Calculated properties

SG4 gives rhombohedral ordered Ge₀.₂₅Si₀.₇₅ (space group R-3) (under uniaxial strain of +0.5% in the [0001] direction) an atomic volume of 18.3 Å3/atom.